Simulation summary

With r²SCAN, we obtain for Al-doped 3C-SiC (F-43m) with 3.7% of the Si sites substituted (1.8×10²¹ cm⁻³) (periodically repeated neutral dopants, lattice constants fixed at the undoped r2SCAN values, no SOC) (remark: the same calculation in HSE06 missed its lab check) a rigid-band m*$_{opt}$ of the dopant-free host at matched hole concentration of 0.715 m_e and a rigid-band unscreened plasma energy of the pristine host at equal hole density of 1.86 eV. With r²SCAN, we obtain for an O atom (bonded to 3 In and 1 Zn at 1.98 to 2.34 Å) in In-Zn-O in the amorphous phase (In:Zn at. ratio 1:1) (sample 4, generated by quenching, no defect introduced) (remark: such values missed their lab check; a learned potential made the glass) a C_Q(¹⁷O) of 2.81 MHz and an asymmetry parameter of the nuclear quadrupole interaction of 0.52. With PBE0-D3(BJ) on r2SCAN+rVV10 geometries, we obtain for one CO molecule in SiO$_2$ (amorphous, Si:OH = 6:1, model formula Si$_{36}$O$_{75}$H$_6$) (deepest energy well in a single cell, centered 3.27 Å from the closest atom of the undisturbed matrix, with a closest contact of 3.13 Å between C and O) (remark: not checked against measurements; the glass is a bond-switching model) a dissolution energy (referenced to the free gas, negative if favorable) of -0.36 eV. With r²SCAN, we obtain for Au on Nb's site at the top of the slip by 1/2[1-11] on (110) in Nb in Im-3m a net atomic charge of Au from Bader analysis, site nearest the fault plane of -1.60 e, a shortest interatomic distance from Au at the site adjacent to the fault plane (closest site) of 2.816 angstrom, a Q$_{Bader}$(Au), far from the fault of -1.64 e, a distance between Au and its closest neighboring atom, far from the fault of 2.901 angstrom and a relaxation volume at a bulk-like site far from the fault plane of -2.0 Å^3.